Q: What does HSE give for Ti6CoPd (I4/mmm, tetragonal)?
A: The calculated band gap is 0.00 eV.

Task: estimate the PET-OMat-S (machine-learned potential) result for LiAgTlAlS4 (I-4, tetragonal).
Answer: volume 23.0 Å³ per atom

Task: estimate the SevenNet-l3i5 (machine-learned potential) result for CdO (Fm-3m, cubic).
Answer: shear modulus (Hill average) 42.17 GPa, Young's modulus (Hill average) 113.9 GPa, energy relative to the wurtzite structure -7.24 meV/atom, Poisson's ratio (Hill average) 0.351, longitudinal speed of sound in a polycrystal 4.859 km/s and transverse speed of sound in a polycrystal 2.328 km/s

Q: What does HSE give for Sr4CdS5 (I4/mmm, tetragonal)?
A: The calculated band gap is 2.44 eV.